Calculated properties

- single-layer α-In2Se3-structured Ga2SeTe2 with atomic planes Se/Ga/Te/Ga/Te from the bottom up, relaxed from a polar start, tetrahedral metal below and octahedral metal above: GGA-PBEsol (remark: not checked against measurements; rough, as the gap is nearly or fully closed; another form is lower than the polar one) out-of-plane distance Δz between the two surface atomic planes 6.82 angstrom, height of the central anion above the average metal height 0.413 angstrom, vertical 2D polarization (up is positive) -4.35 pC/m, electrostatic potential difference (top vacuum minus bottom vacuum) -0.492 V
- α-In2Se3-type AlGaSe2Te monolayer, atomic planes Se/Al/Te/Ga/Se from bottom to top, relaxed from a polar start, tetrahedral metal below and octahedral metal above: LDA (remark: not checked against measurements; rough, as the gap is nearly or fully closed; the polar form is unstable; another form is lower than the polar one) out-of-plane distance Δz between the two surface atomic planes 6.68 angstrom, height of the central anion above the average metal height 0.340 angstrom, vertical 2D polarization (up is positive) -9.84 pC/m, electrostatic potential difference (top vacuum minus bottom vacuum) -1.112 V